DFT results

compound & case & functional & hydrostatic strain-induced shift in formation energy for charge state q = 0 at ΔV/V = -1.5% [meV] & hydrostatic strain-induced shift in formation energy for charge state q = 0 at ΔV/V = +1.5% [meV] & change in defect formation energy at -2% biaxial strain in the (001) plane, most favorable orientation, charge state 0 [meV] & change in defect formation energy at +2% biaxial strain in the (001) plane, most favorable orientation, charge state 0 [meV] & strain-induced shift in formation energy for the lowest-energy defect orientation, uniaxial stress along [110], -1% strain, q = 0 [meV] & strain-induced shift in formation energy for the lowest-energy defect orientation, uniaxial stress along [110], +1% strain, q = 0 [meV] \\
\hline
Ge-I & B$_{Ge}$–F$_{i}$ complex, in its lowest form at each charge & HSE06 & -18 & 16 & -41 & 22 & -53 & -40 \\